[DFT (r2SCAN)] NbSbO5 (Cc): ε∞ = 4.10, frequency of the lowest-lying optic mode at the zone centre = 42 cm^-1, highest Γ-point phonon frequency including LO–TO splitting = 970 cm^-1, average frequency of the IR-active modes = 181 cm^-1
[DFT (r2SCAN)] Be2PbSiAs4 (I-4): crystal density = 5.45 g/cm^3, energy above the convex hull of competing phases = 59 meV/atom, cohesive energy = 3.50 eV atom⁻¹